DFT results

Calculations on the (101) facet of RbLaSi₂Te₂O₁₂ (C2) with band alignment in G0W0 (on r²SCAN's bands) yield an E_vac − E_VBM (G0W0, lowest-energy surface) of 9.12 eV and an EA (G0W0, most stable surface) of 3.60 eV.
Calculations on Ge₂SiO₆ (C2/m) with HSE06 yield a computed lowest direct bandgap of 5.39 eV.
Calculations on the (101̄1) facet of Rh₃S₈ (R3̄) with r2SCAN (remark: on the first side of (10−11), C next to Rh, H to S) yield an EFS(CH₄ dissociation, adjacent fragments, r²SCAN) of 0.20 eV.
Calculations on CuCo₅Te₈ (F4̄3m) with r2SCAN yield a computed electronic band gap of 0.00 eV.
Calculations on a neutral Hf vacancy in Hf2Sb (I4/mmm) (Hf-rich) with PBEsol yield an energy of formation of 1.20 eV.
Calculations on h-BN-type ZnO (P6₃/mmc) with r2SCAN yield an elastic shear modulus of 45 GPa and an elastic modulus of 123 GPa. In experiments on ZnO (P63mc), the shear modulus is 45.6 GPa (polycrystal, 298 K) and the Young's modulus is 123 GPa (298 K, isotropic average from single-crystal elastic constants).
Calculations on the (011̄2) facet of Hf₈BC₃N₄ (R3̄m) with the study of adsorption in HSE06+D4 (starting from r²SCAN's structures) yield an energy change on hydrogen adsorption using the HSE06 hybrid functional with Grimme's D4 dispersion of -0.56 eV, an energy change on nitrogen adsorption using the HSE06 hybrid functional with Grimme's D4 dispersion of -0.79 eV and a HSE06-D4 adsorption energy of H relative to that of N of 0.23 eV.
With r²SCAN+rVV10, we obtain for the (100) facet of Ge₃Mo₂O₁₂ (P2₁/c) an IE (semilocal DFT) of 8.03 eV and an electron affinity (semilocal DFT) of 6.68 eV.
With r2SCAN, we obtain for the (001) facet of Mn₂Pd₉I (P4̄m2) a surface energy γ of 0.08 J m⁻².
Calculations on LuNiGe (Pnma) with r2SCAN yield a D_calc of 10.22 g/cm³, an energy above the convex hull of competing phases of -54 meV per atom, a cohesion energy of 5.12 eV atom⁻¹ and an electronic DOS g(EF) of 0.45 per eV per atom.
With r2SCAN, we obtain for Ca₂MoO₅ (C2) a bulk modulus B of 80 GPa.
With PBEsol, we obtain for CePt₃ (Pm3̄m) a net spin moment of 0.00 μB per atom.
With r²SCAN+U, we obtain for Pb₂ZnNiO₆ (R3) a V/N of 12.1 Å3/atom.
Calculations on GaWN₃ (Cmme) with r2SCAN yield a V/N of 17.7 Å3/atom.
Calculations on CaAgN (I4/mmm) with r2SCAN yield an E_f of -0.47 eV atom⁻¹.
Calculations on V_{Hf}⁰ in Hf₄Pt₄InSn₃ (P4̄3m) (Hf-rich regime) with r2SCAN yield an energy of formation of 3.70 eV.
Calculations on Ca2Hf7O16 (P-31c) with r2SCAN yield a bulk modulus B of 195 GPa.
Calculations on Pd₄SnSb₃ (Imm2) with r2SCAN yield a bulk modulus B of 117 GPa.
With r²SCAN+rVV10, we obtain for Nb₅Pb₂Te₂ (I4/mmm) a net spin moment of 0.00 μB per atom.
Calculations on SrLa₂W₂ReN₉ (P3c1) with r2SCAN yield a direction-averaged CLTE at room temperature (full QHA with r2SCAN) of 7.1 ×10⁻⁶ K⁻¹ and a fraction of the positive contribution to thermal expansion canceled by modes with negative Grüneisen parameters at room temperature (r2SCAN) of 1 %.
With r2SCAN, we obtain for MgAl₂As₂Te (Cmc2₁) an E_f of -0.70 eV atom⁻¹.
Calculations on Ag₂GeO₃ (I4/m) with r2SCAN yield a bulk modulus B of 37 GPa.
Calculations on Zr₈N₇ (C2/m) with r2SCAN yield a D_calc of 7.11 g/cm³, an energy above the convex hull of competing phases of 1 meV per atom, a cohesion energy of 7.11 eV atom⁻¹ and an electronic DOS g(EF) of 0.30 per eV per atom.
Calculations on ordered TlBr₀.₂₅Cl₀.₇₅ (Im3̄m) with r²SCAN+rVV10 yield an E_f of -1.14 eV atom⁻¹.